DFT results

[r2SCAN] Ba2CuAu3As4 in P-4m2: field gradient Vzz (Ba) = -0.86 ×10²¹ V/m², field gradient's asymmetry (Ba) = 0.41, quadrupole coupling size (Ba) = 4.89 MHz, highest NQR line (Ba) = 2.51 MHz, field gradient Vzz (Cu) = 0.83 ×10²¹ V/m², field gradient's asymmetry (Cu) = 0.00
[r2SCAN] Mg₃Rh₅P₂ in P4/mbm: field gradient Vzz (P) = -2.65 ×10²¹ V/m², field gradient's asymmetry (P) = 0.57
[r²SCAN+U] Mn2CrTi3(PO4)6 in R3: field gradient Vzz (Cr) = 0.55 ×10²¹ V/m², field gradient's asymmetry (Cr) = 0.00, quadrupole coupling size (Cr) = 2.00 MHz, highest NQR line (Cr) = 0.998 MHz
[r²SCAN+rVV10] GaTaOBr4 in C2: field gradient Vzz (Ga) = -0.64 ×10²¹ V/m², field gradient's asymmetry (Ga) = 0.63, quadrupole coupling size (Ga) = 2.66 MHz, highest NQR line (Ga) = 1.42 MHz, field gradient Vzz (Ta) = -64.5 ×10²¹ V/m², field gradient's asymmetry (Ta) = 0.03
[r2SCAN] SrCu₉Sn₄ in I4/mcm: field gradient Vzz (Sr) = -1.35 ×10²¹ V/m², field gradient's asymmetry (Sr) = 0.00, quadrupole coupling size (Sr) = 9.98 MHz, highest NQR line (Sr) = 1.66 MHz, field gradient Vzz (Sn) = 10.8 ×10²¹ V/m², field gradient's asymmetry (Sn) = 0.72
[r²SCAN+rVV10] CaZrSb in I4/mmm: field gradient Vzz (Ca) = -1.42 ×10²¹ V/m², field gradient's asymmetry (Ca) = 0.00, quadrupole coupling size (Ca) = 1.40 MHz, highest NQR line (Ca) = 0.301 MHz, field gradient Vzz (Zr) = 3.44 ×10²¹ V/m², field gradient's asymmetry (Zr) = 0.75
[r2SCAN] ZnInCrSe₄ in Imma: field gradient Vzz (Zn) = 0.21 ×10²¹ V/m², field gradient's asymmetry (Zn) = 0.97, quadrupole coupling size (Zn) = 0.634 MHz, highest NQR line (Zn) = 0.169 MHz, field gradient Vzz (In) = 2.79 ×10²¹ V/m², field gradient's asymmetry (In) = 0.01
[r2SCAN] YSbS in P4/nmm: field gradient Vzz (S) = -3.83 ×10²¹ V/m², field gradient's asymmetry (S) = 0.00, quadrupole coupling size (S) = 6.43 MHz, highest NQR line (S) = 3.21 MHz
[r²SCAN+rVV10] AlPS4 in C2/m: field gradient Vzz (Al) = -2.03 ×10²¹ V/m², field gradient's asymmetry (Al) = 0.20, quadrupole coupling size (Al) = 7.19 MHz, highest NQR line (Al) = 2.14 MHz, field gradient Vzz (P) = 2.19 ×10²¹ V/m², field gradient's asymmetry (P) = 0.83
[r²SCAN+rVV10] AgMg₂SnSe₄ in I4̄2m: field gradient Vzz (Ag) = -0.32 ×10²¹ V/m², field gradient's asymmetry (Ag) = 0.00, field gradient Vzz (Mg) = 0.36 ×10²¹ V/m², field gradient's asymmetry (Mg) = 0.00, quadrupole coupling size (Mg) = 1.73 MHz, highest NQR line (Mg) = 0.518 MHz
[r2SCAN] Ag6Au5Bi in Cmmm: field gradient Vzz (Bi) = -19.5 ×10²¹ V/m², field gradient's asymmetry (Bi) = 0.34, quadrupole coupling size (Bi) = 199 MHz, highest NQR line (Bi) = 32.8 MHz
[r²SCAN+rVV10] K₂PbBi₂ in C2/m: field gradient Vzz (Pb) = -11.2 ×10²¹ V/m², field gradient's asymmetry (Pb) = 0.44
[r2SCAN] Y₆PN₂S₂ in C2/m: field gradient Vzz (P) = 1.82 ×10²¹ V/m², field gradient's asymmetry (P) = 0.93, field gradient Vzz (N) = -0.69 ×10²¹ V/m², field gradient's asymmetry (N) = 0.01, quadrupole coupling size (N) = 0.339 MHz, highest NQR line (N) = 0.255 MHz
[r2SCAN] Zr₂FeGa₃ in P6₃/mmc: field gradient Vzz (Ga) = -7.57 ×10²¹ V/m², field gradient's asymmetry (Ga) = 0.48, quadrupole coupling size (Ga) = 31.3 MHz, highest NQR line (Ga) = 16.2 MHz
[r2SCAN] BaPt₂ZnSn in I4̄m2: field gradient Vzz (Ba) = 7.68 ×10²¹ V/m², field gradient's asymmetry (Ba) = 0.00, quadrupole coupling size (Ba) = 43.8 MHz, highest NQR line (Ba) = 21.9 MHz, field gradient Vzz (Zn) = 2.09 ×10²¹ V/m², field gradient's asymmetry (Zn) = 0.00
[r²SCAN+rVV10] AgMg2InSe4 in Cm: field gradient Vzz (Ag) = 7.30 ×10²¹ V/m², field gradient's asymmetry (Ag) = 0.61, field gradient Vzz (In) = -7.76 ×10²¹ V/m², field gradient's asymmetry (In) = 0.47, quadrupole coupling size (In) = 145 MHz, highest NQR line (In) = 23.7 MHz